A C atom (bonded to 3 H and C; one of 2 alike) of intact adsorbed Mg(EtCp)2 on α-cristobalite SiO2(101) surface with 4.9 single silanol groups per nm² (coverage = 0.61/nm2) was studied in r2SCAN+rVV10, where its bond length C-H equals 1.09 Å, its bond length C-C equals 1.53 Å and its height above the adsorbate-free surface's top heavy atom equals 2.7 Å.
Within r2SCAN+rVV10, a C atom (in C6H18HfN3; bonded to 3 H and N; C-N 1.45 Å; one of 5 alike) of the adsorbed product of the step Hf(NMe2)4 → Hf(NMe2)3* + NMe2* on adsorbate-free Ru (0001) facet (coverage = 0.99/nm2) (remark: the product may have lower forms) is found to have a bond length C-H of 1.10 Å and a height above the adsorbate-free surface's top heavy atom of 5.2 Å.
Within r2SCAN+rVV10, a C atom (bonded to 3 H and C; one of 2 alike) of intact adsorbed AlMe2(OiPr) on hydroxyl-covered (0001) face of alpha-Al2O3 bearing 15.3 bridged OH groups per square nanometre (coverage = 0.73/nm2) is found to have a bond length C-H of 1.09 Å, a bond length C-C of 1.52 Å and a height above the adsorbate-free surface's top heavy atom of 3.5 Å.
A C atom (in CH3; bonded to 3 H, and to Si of the surface) of reacted BMe3 (split into C2H6B (on Si) and CH3 (on Si)) on pristine p(2×2)-reconstructed Si(100) with buckled dimers (coverage = 0.85/nm2) was studied in r2SCAN+rVV10 (remark: other products may be lower), where its bond length C-H equals 1.09 Å, its bond length C-Si (to the surface) equals 1.89 Å and its height above the adsorbate-free surface's top heavy atom equals 1.5 Å.
A C atom (bonded to 2 H, C and S) of intact adsorbed EtSH on clean, distorted cubic TaN(100) surface (coverage = 0.65/nm2) was studied in r2SCAN+rVV10 (remark: the thin slab distorts; the surface is metastable, as it has a lower form), where its bond length C-H equals 1.09 Å, its bond length C-C equals 1.51 Å, its bond length C-S equals 1.83 Å and its height above the adsorbate-free surface's top heavy atom equals 2.7 Å.
Within r2SCAN+rVV10, a C atom (in CH3; bonded to 3 H, and to Si of the surface; one of 2 alike) of reacted InMe3 (split into CH3In (on Ni and Si) and 2 × CH3 (on Si)) on bare NiSi(010), in the setting Pnma, whose b is the shortest axis (coverage 0.89 per nm²) (remark: the thin slab distorts; the surface is metastable, as it has a lower form; other products may be lower) is found to have a bond length C-H of 1.09 Å, a bond length C-Si (to the surface) of 1.89 Å and a height above the adsorbate-free surface's top heavy atom of 1.9 Å.
A C atom (bonded to H and 2 C; one of 4 alike) of intact adsorbed InCp on InGaZnO4 (amorphous, 6.9 surface OH per nm²) (coverage = 0.86/nm2) was studied in r2SCAN+rVV10 (remark: one small patch, and a learned potential made the glass; the surface is metastable, as it has a lower form; partly dissociated, with a bond stretched by over 18%), where its bond length C-H equals 1.08 Å, its shortest bond length C-C equals 1.39 Å, its longest bond length C-C equals 1.43 Å and its height above the adsorbate-free surface's top heavy atom equals -0.8 Å.
A C atom (bonded to 2 H and 2 C; one of 2 alike) of intact adsorbed (1,3-cyclohexadiene)(methylcyclopentadienyl)iridium on (111) surface of iridium with 25% of its fcc hollows occupied by oxygen in a 2×2 superstructure (coverage = 0.98/nm2) was studied in r2SCAN+rVV10, where its bond length C-H equals 1.10 Å, its shortest bond length C-C equals 1.51 Å, its longest bond length C-C equals 1.53 Å and its height above the adsorbate-free surface's top heavy atom equals 2.5 Å.
A C atom (in C9H21HfO3; bonded to H, O and 2 C; one of 3 alike) of the adsorbed product of the step O-H* + Hf(OiPr)4 → O-Hf(OiPr)3* + iPrOH on hydroxylated monoclinic HfO2 (-111) facet with 2.3 terminal OH and 2.3 μ-OH groups per nm² (coverage = 0.76/nm2) was studied in r2SCAN+rVV10 (remark: the product may have lower forms), where its bond length C-H equals 1.10 Å, its bond length C-O equals 1.41 Å, its bond length C-C equals 1.52 Å and its height above the adsorbate-free surface's top heavy atom equals 4.0 Å.
Within r2SCAN+rVV10, a C atom (bonded to 3 H and C) of intact adsorbed EtSH on clean m-ZrO2(-111) (coverage = 0.75/nm2) is found to have a bond length C-H of 1.09 Å, a bond length C-C of 1.52 Å and a height above the adsorbate-free surface's top heavy atom of 2.5 Å.
A C atom (bonded to 3 H and N; one of 4 alike) of intact adsorbed SiMe2(NMe2)2 on bare AlN(10-10) (coverage 1.08 per nm²) was studied in r2SCAN+rVV10 (remark: at best metastable, as a reacted form is lower), where its bond length C-H equals 1.09 Å, its bond length C-N equals 1.50 Å and its height above the adsorbate-free surface's top heavy atom equals 2.7 Å.
A C atom (bonded to H, N and C, and to Mo of the surface; one of 2 alike) of intact adsorbed pyrrole on adsorbate-free Mo (110) facet (coverage = 0.89/nm2) was studied in r2SCAN+rVV10, where its bond length C-H equals 1.09 Å, its bond length C-N equals 1.47 Å, its bond length C-C equals 1.48 Å, its bond length C-Mo (to the surface) equals 2.20 Å and its height above the adsorbate-free surface's top heavy atom equals 2.1 Å.
A C atom (bonded to H and 2 C, and to Rh of the surface; one of 2 alike) of intact adsorbed thiophene on adsorbate-free Rh (111) facet (coverage = 1.01/nm2) was studied in r2SCAN+rVV10 (remark: at best metastable, as a reacted form is lower), where its bond length C-H equals 1.08 Å, its shortest bond length C-C equals 1.43 Å, its longest bond length C-C equals 1.46 Å, its bond length C-Rh (to the surface) equals 2.19 Å and its height above the adsorbate-free surface's top heavy atom equals 2.2 Å.